* densified SiO2 glass, one CH4 molecule, one amorphous cell, at its Si10O10 ring bottleneck, nearest atom 2.04 Å from the center in the gas-free matrix, minimum penetrant–matrix distance H–O 2.18 Å: rev-vdW-DF2 on r²SCAN+rVV10 geometries (remark: not checked against measurements; the glass is a bond-switching model) permeation barrier (highest point on the lowest-barrier path through the glass, relative to the free gas) 2.21 eV, activation energy for diffusion, from the most stable site to the top of the easiest path through the glass 2.32 eV